{"compound": "CsGaBrF2", "space_group": "Imm2, #44", "method": "AM05", "calculated direct gap Eg,dir [eV]": 3.192}
{"compound": "ordered Ge0.5Si0.5O2", "space_group": "F-43m, #216", "method": "GGA-PBEsol", "calculated direct gap Eg,dir [eV]": 4.088}
{"compound": "SnPtS4", "space_group": "P3m1, #156", "system": "+1.6% biaxial strain parallel to (0001), zero out-of-plane strain", "method": "GW (G₀W₀@LDA)", "calculated direct gap Eg,dir [eV]": 2.027}
{"compound": "zinc-blende ZnSe", "space_group": "F-43m", "observed": "band gap 2.67 eV (300 K, direct)", "method": "GW (G₀W₀@PBE)", "calculated direct gap Eg,dir [eV]": 2.625}
{"compound": "Ga5AlAs6", "space_group": "Cm, #8", "system": "+1.5% biaxial strain parallel to (001), zero out-of-plane strain", "method": "HSE06@PBE", "remark": "doubtful: a single step from semilocal orbitals may not be sound here", "calculated direct gap Eg,dir [eV]": 0.702}
{"compound": "ordered GaP0.875Sb0.125", "space_group": "Cm, #8", "method": "HSE03", "calculated direct gap Eg,dir [eV]": 1.098}
{"compound": "MgCd2HgTe4", "space_group": "Pm, #6", "system": "uniaxial strain ε = -0.75% along [010]", "method": "HSE06@PBE", "calculated direct gap Eg,dir [eV]": 1.411}
{"compound": "In2Ga2AlP5", "space_group": "Cm, #8", "method": "HSE06@PBE", "calculated direct gap Eg,dir [eV]": 2.223}
{"compound": "Ga4Al4P7As", "space_group": "P3m1, #156", "system": "uniaxial strain ε = -1% along [0001]", "method": "PBE+D3", "calculated direct gap Eg,dir [eV]": 1.231}
{"compound": "Al3As2PO12", "space_group": "C2, #5", "method": "HSEsol", "calculated direct gap Eg,dir [eV]": 6.029}
{"compound": "Ca4SbB3O10", "space_group": "Cm, #8", "method": "HSE06@PBE", "calculated direct gap Eg,dir [eV]": 4.906}
{"compound": "ordered Si0.5Ge0.5", "space_group": "Pmma, #51", "system": "under biaxial strain of -3% in the (100) plane", "method": "rSCAN", "calculated direct gap Eg,dir [eV]": 0.152}
{"compound": "HfO2", "space_group": "Pca2_1, #29", "system": "under biaxial strain of -1.5% in the (001) plane", "observed": "unstrained HfO2 (phase not stated): smallest direct gap 5.9 eV", "method": "GGA-PBEsol", "calculated direct gap Eg,dir [eV]": 4.411}
{"compound": "ordered Hf0.5Zr0.5S2", "space_group": "P-3m1, #164", "system": "under biaxial strain of +3% in the (0001) plane", "method": "HSE", "calculated direct gap Eg,dir [eV]": 2.088}
{"compound": "RbAlPBr", "space_group": "Cc, #9", "system": "under biaxial strain of +0.5% in the (100) plane", "method": "HSE", "calculated direct gap Eg,dir [eV]": 2.886}
{"compound": "Mg2GeSiO6", "space_group": "R3, #146", "method": "DFT-LDA", "calculated direct gap Eg,dir [eV]": 4.736}